Calculated properties

We ran r²SCAN on Sn3GaMg4Ba2 [P-4m2, no. 115] and found that its DOS within ~0.2 eV of E_F is 0.358 states/eV per atom. We ran r²SCAN on AlPt5Ge [P4/mmm, no. 123] (lattice parameters set to Pt5InGe values) and found that its B_0 is 168 GPa. When ordered Cd0.25Hg0.25Zn0.5Te [Pm, no. 6] is calculated with Stillinger-Weber (force field) (remark: without LO-TO splitting), the ω_max(Γ) is 269 cm⁻¹. We ran GGA-PBEsol on Ga4InN2As3 [R3m, no. 160] (ε_[11-20] = +1.2%, uniaxial) and found that its atomic volume is 19 A^3/atom.